DFT results

Formula  Symmetry  System  Theory  Remark  Fermi contact term for ⁶⁹Ga [MHz]  Ga-69 dipolar hyperfine constant A_dip (A∥ = A_iso + 2A_dip) [MHz]
wurtzite GaN  P63mc  Ca on Ga's site next to In on Ga's site, charge +1, spin 1, about Cs symmetry, nucleus: Ga with 4 N at 1.92 to 1.96 Å, 1.96 Å from the atom with the most spin, mean of 2 alike  PBEsol on HSE06 geometries  the isotropic part lacks core polarization  -28.8  1.08